Simulation summary

We ran PBE+U on TiSi2O6 (C222, orthorhombic) (P2 atomic arrangement with 33% mixed pairs) and found that its calculated E_g is 3.74 eV.
We ran HSE06@PBE on Si7Ge (P-43m, cubic) ((001) biaxial strain, ε = +2.4%) and found that its calculated E_g is 0.69 eV.
We ran SevenNet-l3i5 (machine-learned potential) on Cr6IrPd (P-6m2, hexagonal) and found that its formation energy per atom is 0.02 eV atom⁻¹.
We ran SevenNet-0 (machine-learned potential) on Al4SnO8 (C2/m) (+1.5% biaxial strain in the (001) plane, other dimensions held) and found that its strain energy is 5.760 meV atom⁻¹ and its average in-plane stress (tensile positive) is 5.513 GPa.